{"formula": "Ni3Te2Se4", "sg": "C2/m", "case": "(201) surface, ending in Se over Se", "xc": "DFT-r2SCAN", "work function [eV]": 5.18}
{"formula": "Hf3TaC4", "sg": "No. 166", "case": "(01-12) surface plane, outermost layer half a layer of Hf, subsurface 2 C", "xc": "DFT-r2SCAN", "work function [eV]": 2.49}
{"formula": "MgPdAgGa", "sg": "No. 216", "case": "(111) surface plane, outermost layer Mg, subsurface Pd", "xc": "DFT-r2SCAN", "work function [eV]": 3.34}
{"formula": "LaMo6Se4S4", "sg": "No. 1", "case": "(010) surface plane, outermost layer half a layer of La, subsurface Se", "xc": "DFT-r2SCAN", "work function [eV]": 3.78}